DFT results

formula, case, theory, remark, result
interstitial O near the interface of monoclinic HfO2(001) on amorphous SiO2, "5.2 Å into the amorphous SiO2 from interface 2, bonded to 1 O + 2 Si at charge +1, bonded to 2 Si at charge -2, Fermi level at the VBM of monoclinic HfO2, against O2 molecules", HSE06 hybrid DFT, one site in one model; the defect moves or rebonds away from this site; not converged with the cell's size; not checked against measurements, ΔHf (q = -2) 6.21 eV
"one extra water molecule, undissociated or as two hydroxyl groups, in amorphous Ga-Zn oxide with Ga:Zn = 5:1", "averaged over sites adjacent to cavities, Fermi level at the CBM, with respect to gaseous H₂O", HISS, "a learned potential made the glass; not checked against measurements, and a related check on crystals missed; without dispersion", "formation energy, charge 0, as two hydroxyls -0.39 eV; E_f at q = 0, intact molecule -0.40 eV"
SiH3SiH2 on Rh(211) with 3.7 preadsorbed Si atoms per nm², slab cell with a surface area of 1.07 nm², optB88-vdW//rev-vdW-DF2, the same calculation in rev-vdW-DF2 missed its lab check on clean surfaces; a bond is so stretched that an adsorbate may be little more than its pieces; a pose with a barely broken bond is lower; an adsorbed state may be short-lived, ΔE_form (ref. SiH4(g) and H2(g)) -2.28 eV
"adsorbed O atom on O-precovered Ir(211), precoverage 5.5 × 10¹⁴ cm⁻²", slab cell with a surface area of 1.82 nm², r2SCAN+rVV10//rev-vdW-DF2, the same calculation in rev-vdW-DF2 missed its lab check on clean surfaces; the search may have missed a lower arrangement of the layer, ΔE_form (ref. H2O(g) and H2(g)) 0.87 eV
interstitial oxygen near the interfaces of SiO2 with the two polar faces of 4H-SiC (model 3), "0.3 Å into the 4H-SiC from interface 1, the Si face, (0001), of 4H-SiC against SiO2, bonded to 2 Si at charge 0, bonded to 2 Si at charge -2, Fermi level at the VBM of 4H-SiC, against O2 molecules", HSE06 hybrid DFT, one site in one model; its depth differs with its charge; not checked against measurements, ΔHf (q = -1) 2.87 eV; ΔHf (q = -2) 4.22 eV
SiH2I on Ru/Si-terminated CsCl-type RuSi(110) precovered with 7.2 Cl atoms per square nanometre, slab cell with a surface area of 0.97 nm², r2SCAN+rVV10//rev-vdW-DF2, "the same calculation in rev-vdW-DF2 missed its lab check on clean surfaces; the surface itself rearranges; the layer rearranges into a higher form than its reference, and a lower one may exist", "formation energy E_f with respect to gaseous SiH4, HI and H2 -1.54 eV; adsorption energy penalty vs. the clean surface (positive = weaker binding) 0.88 eV"
interstitial H near the interface of nitrided SiO2 on Si0.75Ge0.25(110) strained to Si, "0.5 Å into the amorphous SiO2 from interface 1, bonded to 1 N at charge +1, bonded to 1 Si at charge -1, Fermi level at the VBM of Si0.75Ge0.25, against H2 molecules", HSE06 hybrid DFT, "one site in one model; the H stays a proton, with its electrons on the stack's own atoms; not checked against measurements", ΔHf (q = 0) 1.26 eV
germanium substituting for silicon near the interface of amorphous SiO2 on amorphous InGaZnO4, "0.9 Å into the amorphous SiO2 from interface 2, at a site bonded to 4 O, Fermi level at the VBM of amorphous InGaZnO4, against Ge and Si", HSE06 hybrid DFT, one site in one model; not checked against measurements, ΔHf (q = 0) 3.44 eV
CH3O on Mo(110) with 8.0 preadsorbed O atoms per nm², slab cell with a surface area of 1.12 nm², r2SCAN+rVV10//rev-vdW-DF2, the same calculation in rev-vdW-DF2 missed its lab check on clean surfaces, "formation energy E_f with respect to gaseous CH4, H2O and H2 -0.58 eV; adsorption energy penalty vs. the clean surface (positive = weaker binding) -0.01 eV"
substitutional Cl on the O site in amorphous Ga-Zn-O (Ga:Zn = 1:2), "site-averaged, EF at the CBM, relative to ½Cl2 and ½O2", HSE06 hybrid DFT, "a learned potential made the glass; not checked against measurements; some of its traps are shallow in r2SCAN, and may ionise in a larger cell", charged-state formation energy (q = -1) 2.68 eV
O* on Si-terminated tetragonal WSi2(112) with additional Si preadsorbed at a coverage of 16.9 nm⁻², slab cell with a surface area of 1.24 nm², optB88-vdW//rev-vdW-DF2, the same calculation in rev-vdW-DF2 missed its lab check on clean surfaces; the surface itself rearranges; the layer rearranges into a lower form than its reference; the layer has a lower arrangement that the search missed, ΔE_form (ref. H2O(g) and H2(g)) -1.74 eV
O vacancy near the amorphous ZrO2/amorphous SiO2 interface, "at a depth of 0.6 Å in amorphous ZrO2 from interface 2, with 1 Si and 2 Zr nearest neighbors, EF = E_VBM of a-ZrO2, relative to molecular O2", HSE06 hybrid DFT, one site in one model; the defect moves or rebonds away from this site; a lower structure may be missing; not checked against measurements, ΔHf (q = +2) -2.64 eV